First-principles data

RhTa2V (space group P4/mmm)
functional: HSE06
remark: doubtful: it includes the strain energy of another functional's geometry
heat of formation: -0.42 eV per atom

Ag3Au2In2Ni (space group C222)
functional: PBEsol
heat of formation: -0.07 eV per atom